DFT results

C22H24Cd2N6O14 in P-1 / r²SCAN with spin–orbit coupling / valence-band spin-splitting energy: 0.00 meV / spin-splitting parameter α of the valence band: 0.00 eV Å / spin-orbit-induced spin splitting in the conduction band: 0.00 meV / CB spin-splitting coefficient α: 0.00 eV Å